{"formula": "zirconium nitride", "sg": "Fm3̄m, #225", "case": "in compression along [110], other stresses relaxed", "xc": "r2SCAN meta-GGA", "transverse strain perpendicular to the loading direction and to [001] at 0.8% compressive strain [%]": 0.3, "transverse strain perpendicular to the loading direction and to [001] at 2% compressive strain [%]": 0.8, "transverse strain perpendicular to the loading direction and to [001] at 4% compressive strain [%]": 1.8, "transverse strain perpendicular to the loading direction and to [001] at 6% compressive strain [%]": 2.7, "transverse strain perpendicular to the loading direction and to [001] at 8% compressive strain [%]": 3.7, "transverse strain perpendicular to the loading direction and to [001] at 10% compressive strain [%]": 4.8}
{"formula": "gaseous Hf(CF3)(NMe2)3", "case": "name: tris(dimethylamido)(trifluoromethyl)hafnium", "xc": "binary-encounter-Bethe (BEB) theory on G0W0 levels//ωB97X-D3(BJ)", "remark": "not checked against measurements", "maximum total electron-impact ionization cross section [Å²]": 35.0, "electron energy at the peak of the ionisation cross section [eV]": 80}
{"formula": "4H-SiC", "sg": "P63mc", "case": "Si on C's site next to interstitial O, 4H polytype, charge 0, on the C site with 4 Si at 1.89 Å", "xc": "r2SCAN meta-GGA", "remark": "such values missed their lab check", "C 1s binding energy shift from the defect-free crystal in the initial-state approximation, for one atom 3.5 Å from the defect centre (lower value of 2 site types at this distance) [eV]": 0.02, "initial-state chemical shift of the carbon 1s binding energy, referenced to the perfect lattice, for the atom with the higher value of 2 distinct kinds lying 3.5 Å from the centre of the defect [eV]": 0.20}
{"formula": "hexagonal lanthana", "case": "chromium atom occupying a lanthanum lattice site, net spin 2 μB at charge +1 and 3 μB at charge 0", "xc": "r2SCAN meta-GGA", "configuration coordinate displacement ΔQ for the +1/0 transition [amu^½ Å]": 2.77, "largest single-atom relaxation between charge states +1 and 0 [Å]": 0.23}
{"formula": "W deposition on an W(110) substrate by thermal ALD with sequential exposures to WCl₅ and then CH₃CH₂OH", "case": "doses: 10 Pa for 2 s then 100 Pa for 10 s, with 5 s purges", "xc": "a mean-field microkinetic model on r2SCAN+rVV10//rev-vdW-DF2 (worse than guessing on published processes)", "remark": "this model missed its lab check; no growth of W; that may be false, as this functional puts deposition too far uphill", "net W atom uptake per ALD cycle at 100 °C [atoms/nm²]": 0.00, "net W atom uptake per ALD cycle at 400 °C [atoms/nm²]": 0.00}
{"formula": "amorphous ternary oxide containing indium and zinc in a mole ratio of 1 to 3", "case": "O atom (bonded to 1 In and 3 Zn; 3.11 Å from the defect) at an O vacancy holding one H (charge +1; as H on metal; the missing O was bonded to 4 Zn; nearest metals Zn at 1.9 Å, Zn at 2.0 Å, Zn at 2.1 Å, Zn at 2.7 Å and Zn at 3.4 Å)", "xc": "r2SCAN meta-GGA", "remark": "such values missed their lab check; a learned potential made the glass", "¹⁷O quadrupolar coupling constant C_Q [MHz]": -3.15, "asymmetry parameter of the nuclear quadrupole interaction": 0.43}
{"formula": "dissociation of adsorbed SiH₃Cl into SiH₂Cl* and H* on Si-terminated NbSi₂(101̄2) bearing 3.9 N(CH₃)₂ per nm²", "case": "1.53 nm² cell", "xc": "RPBE//rev-vdW-DF2", "remark": "the layer rearranges into a higher form than its reference, and a lower one may exist", "E_a,rev (from separately adsorbed products) [eV]": 0.79}
{"formula": "rhodium aluminide", "sg": "Pm3̄m, #221", "case": "in shear on (110) along [1-11], other stresses relaxed", "xc": "r2SCAN meta-GGA", "remark": "this method missed its lab check", "τ_ideal (true shear stress, first peak) [GPa]": 14.3, "theoretical strength as a fraction of the shear modulus (τ_th/μ)": 0.122}
{"formula": "perovskite SrHfO3 with 2 Er for Hf and 1 O vacancy in 8 formula units", "case": "lowest arrangement found, stress-free, space group Pm", "xc": "GGA-PBEsol", "remark": "not checked against measurements", "lowest Γ-point optical phonon frequency (39-atom cell, no LO-TO splitting) [cm-1]": 36, "ω_max(Γ) (optical modes, 39-atom cell, no LO-TO splitting) [cm-1]": 792}
{"formula": "regular Al-O bond in the near-interface region of Al₂SiO₅ on the (0001) surface of GaN", "case": "1.1 Å into the amorphous Al2SiO5 from interface 2, the N face, (000-1), of GaN against Al2SiO5, total charge 0, reaction: Al-O + H2 → Al-H + H-O", "xc": "r2SCAN+rVV10 + transition-state theory with a kT/h prefactor", "remark": "one path at one site in one model; the bonds that change differ from those named; the products have a lower arrangement; not checked against measurements", "log10 k_−1 (k_−1 in s⁻¹, reverse step, ZPE-corrected) at 125 °C": 4.8, "log10 k_−1 (k_−1 in s⁻¹, reverse step, ZPE-corrected) at 400 °C": 8.4}
{"formula": "HZO", "sg": "Pc, #7", "case": "defect pair of an yttrium atom occupying a zirconium lattice site and a carbon atom occupying an oxygen lattice site, polar orthorhombic phase, Hf and Zr in alternate (001) planes, charge +2, spin 1/2, on the O site with 2 Hf and 2 Zr at a mean 2.19 Å, about C1 symmetry, nucleus: Hf with 7 O at 2.03 to 2.27 Å, 3.23 Å from the atom with the most spin", "xc": "HSE06 hybrid DFT", "remark": "the isotropic part lacks core polarization", "hafnium-177 hyperfine interaction tensor eigenvalue closest to zero [MHz]": 27.7, "hafnium-177 hyperfine interaction tensor eigenvalue with the middle absolute value [MHz]": 28.2, "hafnium-177 hyperfine interaction tensor eigenvalue farthest from zero [MHz]": 33.6}
{"formula": "beta-silicon nitride", "sg": "P6₃/m, #176", "case": "hydrogen atom occupying a nitrogen lattice site, 2c (on the threefold axis) N site, charge -2, H relaxed off the site, like an interstitial beside a vacancy", "xc": "r2SCAN meta-GGA", "d(H–N) for the 2nd closest N neighboring H or its starting site [Å]": 2.18, "H–N stretching force constant for the 2nd nearest N atom among the neighbors of H and of its initial site [eV/Å²]": 3.3, "interatomic distance from H to its 3rd nearest N among the neighbours of H and of its original site [Å]": 2.39, "H–N bond-stretching force constant (3rd closest N atom among the neighbours of H and of its original site) [eV/Å²]": 1.5, "interatomic distance from H to its 3rd nearest Si among the neighbours of H and of its original site [Å]": 2.46, "H–Si bond-stretching force constant (3rd closest Si atom among the neighbours of H and of its original site) [eV/Å²]": 1.8}
{"formula": "InP(100)-(2×2), ending in P dimers with one H each", "case": "band of the bend of PH bonded to two In and P (the higher in wavenumber of 2 such; 4 modes per cell), 1.4 nm² cell", "xc": "rev-vdW-DF2", "remark": "not checked against measurements", "IR intensity per cell from the dynamic dipole normal to the surface [km/mol]": 0.9}
{"formula": "adsorbed Fe5 cluster on an α-cristobalite SiO₂(101) slab with areal densities of 2.4 nm⁻² for OSi(CH3)3 and 2.4 nm⁻² for OH", "case": "lowest form found, unreacted with the surface", "xc": "rev-vdW-DF2", "remark": "the same calculation in r2SCAN+rVV10 missed its lab check; may include a change of the surface itself; an atom lies within the surface; includes the cost of raising sunken adatoms to the surface; rests on an intact structure that is metastable against reacting with the surface", "energy per atom to break the cluster up completely into isolated adatoms on the surface [eV]": 2.09, "energy cost of splitting off one atom as an isolated adatom [eV]": 2.79}
{"formula": "breaking of the Ge-Si bond in a cluster model of SiGe, Ge(SiH₃)(OH)₂-SiH₃, on reaction with HF in the aqueous phase", "case": "6 further explicit waters, etchant at 1 mol/L, associative path", "xc": "ωB97M-V/SMD//B3LYP-D4", "remark": "this method missed its lab check; ωB97M-V's barriers for Ge and SiGe are far above those from measured etch rates", "gas-phase electronic term ΔE‡_gas of the Gibbs energy of activation at 25 °C [kJ mol⁻¹]": 67.0, "implicit-solvent correction to the activation free energy at 25 °C [kJ mol⁻¹]": 26.5, "ΔZPE term of the free-energy barrier ΔG‡ at 25 °C [kJ mol⁻¹]": -4.8, "thermal enthalpy part of the Gibbs energy barrier at 25 °C [kJ mol⁻¹]": -2.7, "ΔG‡ − ΔH‡ at 25 °C (entropic term, −TΔS‡) [kJ mol⁻¹]": 60.7}
{"formula": "fluorinated (1̄11)-oriented surface of monoclinic-phase HfO₂ with fluorine at 18.3 atoms per square nanometre", "case": "recoil ejection of F from the surface, kick along the outward normal to the F atom, which has 1 F-Hf bond to the surface and is outermost, 1.31 nm² cell at 0 K", "xc": "HSE06 on r2SCAN geometries", "remark": "not checked against measurements", "unrelaxed binding energy of F (cost of removal as a neutral atom, all atoms fixed) [eV]": 6.90}
{"formula": "wurtzite AlN", "sg": "P63mc", "case": "Hf on Al's site next to O on N's site, charge +1, spin 1/2, about C1 symmetry, nucleus: N with 4 Al at 1.88 to 1.90 Å, 3.61 Å from the atom with the most spin", "xc": "PBEsol on HSE06 geometries", "¹⁴N isotropic hyperfine coupling constant [MHz]": 27.4, "¹⁴N anisotropic hyperfine constant b (A∥ = a + 2b) [MHz]": 1.89, "atomic spin population (Voronoi partitioning) [electrons]": 0.056}
{"formula": "amorphous In-Ga oxide (In:Ga = 1:5)", "case": "Ga atom (with a share of the trapped electrons; neighbours O at 1.82, 1.86 and 1.91 Å; nearest metal Ga at 2.43 Å; 1.27 Å from the defect) at an O vacancy (charge 0; the missing O was bonded to 1 In and 2 Ga; nearest metals Ga at 1.3 Å, Ga at 1.8 Å, In at 2.4 Å, Ga at 3.3 Å and Ga at 3.6 Å)", "xc": "r2SCAN meta-GGA", "remark": "not checked against measurements; a learned potential made the glass; with the core hole its sign may differ", "initial-state chemical shift of the Ga 1s binding energy from its mean in the defect-free film [eV]": -0.55, "Ga 1s binding energy shift without final-state effects, relative to the same atom in the absence of the defect [eV]": -0.06}
{"formula": "amorphous In-Ga-Zn oxide (In:Ga:Zn = 10:1:1)", "case": "O atom (neighbours In at 2.16 Å (which has 5 O), In at 2.18 Å (5 O), Zn at 2.22 Å (5 O), In at 2.29 Å (6 O); 2.15 Å from the defect) at an O vacancy (charge +2; the missing O was bonded to 2 In and 1 Zn; nearest metals Zn at 1.7 Å, In at 2.5 Å, In at 2.6 Å, In at 3.4 Å and In at 3.5 Å), 1 eV broadening, energy scale calibrated to ZnO's measured peak", "xc": "r2SCAN with half a core hole", "remark": "such values missed their lab check; a learned potential made the glass", "photon energy at which the O K-edge absorption cross section first reaches 0.25 Mb [eV]": 530.95, "absorption-weighted mean photon energy ⟨E⟩ at the O K edge from 528 to 548 eV [eV]": 537.97, "energy of the 1st of 2 peaks in the oxygen K-edge X-ray absorption spectrum [eV]": 533.7, "O K-edge NEXAFS peak energy (2nd peak out of 2) [eV]": 537.3}
{"formula": "bixbyite In2O3", "sg": "Ia-3", "case": "Rh on In's site, charge +1, spin 1/2, on the In site with 6 O at a mean 2.18 Å, about Ci symmetry, nucleus: O with 1 Rh at 1.99 Å and 3 In at 2.22 to 2.29 Å, 1.99 Å from the atom with the most spin, mean of 2 alike", "xc": "DD-PBE0 on HSE06 geometries", "Fermi contact hyperfine coupling a_iso of ¹⁷O [MHz]": -4.93, "¹⁷O dipolar hyperfine coupling T (A∥ = a_iso + 2T) [MHz]": -11.5, "¹⁷O C_Q [MHz]": -4.29, "atomic spin population (Voronoi partitioning) [electrons]": 0.062}
{"formula": "the aqueous cleavage of the Si-Si bond of Si(OH)3-SiH2PH2 (a cluster model of phosphorus-doped silicon) by water", "case": "3 further explicit waters, in pure water, associative path", "xc": "r2SCAN-D4/SMD//B3LYP-D4", "remark": "this method missed its lab check", "ΔG‡ at 25 °C (maximum rise in G from the reactants or any prior minimum) [kJ mol⁻¹]": 87.4, "lg(k/s⁻¹) per bond from Eyring theory in pure H2O at 25 °C": -2.5}
{"formula": "TiSi2", "sg": "Cmcm", "case": "free-standing 1.58 nm thick (010) film, 11 atomic layers, both faces Si-terminated and cut 1.99 Å above the next Ti layer, 300 K, current along [100], by projection on atomic spheres", "xc": "r2SCAN meta-GGA", "fraction of the ballistic conductance carried by layer 1 from the top (Si) [%]": 13.4, "fraction of the ballistic conductance carried by layer 2 from the top (Ti) [%]": 19.5, "fraction of the ballistic conductance carried by layer 3 from the top (Si) [%]": 1.6, "fraction of the ballistic conductance carried by layer 4 from the top (Si) [%]": 1.2, "fraction of the ballistic conductance carried by layer 5 from the top (Ti) [%]": 13.0, "fraction of the ballistic conductance carried by layer 6 from the top (Si) [%]": 2.5}
{"formula": "gas-phase dissociative ionization e⁻ + MgCp2(OH2) → MgCp(OH2) + Cp⁺ + 2 e⁻", "xc": "ωB97M-V//ωB97X-D3(BJ)", "remark": "not checked against measurements", "0 K thermochemical threshold energy [eV]": 11.82}
{"formula": "aluminum", "sg": "Fm3̄m, #225", "case": "Zr on Al's site at the 1/2⟨110⟩ edge dislocation, Burgers vector 1/2⟨110⟩, line along ⟨112⟩, glide plane (111), one defect per 9.8 Å of line", "xc": "GGA-PBEsol", "shortest interatomic distance to Zr in the bulk crystal [Å]": 2.87, "Löwdin atomic charge on Zr (bulk) [e]": 0.08}